DFT results

In2GaAl2BAs6 in P1, P1 order with 55% unlike pairs by HSE06 hybrid DFT (remark: doubtful: it includes the strain energy of another functional's geometry) => energy relative to the Cm ordering with 30% unlike pairs -0.279 meV/atom